Simulation summary

Ni2SnO4 (Fd-3m) by r²SCAN (remark: not the ground state) => electron effective mass 0.33 m_0
TiPtO4 (I41md) by GGA-PBEsol => θD from elastic constants 484.5 K
Heusler TiFe2Sn by HISS => computed lowest direct bandgap 2.283 eV
Zr3S5Se (R3, No. 146) by r2SCAN+rVV10 => mean atomic volume 23.4 Å³/atom
Au2MgSiO4 (C2/m, No. 12) by r²SCAN => min. optical phonon freq. at Γ (imag. as negative) 75.73 1/cm
MgIn2SnN4 (I-42m, No. 121) by HSE12s => computed lowest direct bandgap 1.533 eV, hole effective mass (harmonic mean over directions) 0.350 m_0, isotropic shear modulus μ (Hill approximation) 65.78 GPa, polycrystalline Young's modulus (Hill) 171.6 GPa, c11 191.9 GPa, c12 119.9 GPa
HgTe (F-43m), -3% biaxial strain in the (001) plane by Stillinger-Weber (force field) => strain-induced change in total energy 9.573 meV atom⁻¹, direction-averaged in-plane stress σip (positive for tension) -1.538 GPa
Cs2MgI2Cl2 (I4/mmm) by EV93 => ε∞ (isotropic average) 2.963, directionally averaged long-wavelength refractive index 1.721, birefringence Δn (ne − no) 0.013
LaCo2GeP (I4mm, No. 107) by PBEsol+DMFT => largest paramagnetic-state d-shell local moment at long times 0.431 μB, largest equal-time local magnetic moment of any d shell 1.432 μB, quasiparticle mass enhancement 1.762
B2 nickel monoaluminide, uniaxially strained by +2% along [110] by LDA (remark: without LO-TO splitting) => maximum zone-center phonon frequency (no LO-TO splitting) 316 1/cm
B2NAs (R3m, No. 160) by LDA => density of states N(E) averaged over approximately EF ± 0.2 eV 0.059 states/eV per atom
La2PtNiZn4 (Amm2, No. 38) by r²SCAN => intrinsic resistivity at 300 K 35.4 μΩ·cm